## ferroelectric LiO3Ta, substitutional Pd impurity at the Ta site (PdTa)
DFT-r2SCAN results
remark: the spin is unsure
local magnetic moment on the Pd atom in charge state -4, within its PAW sphere: 0.78 μB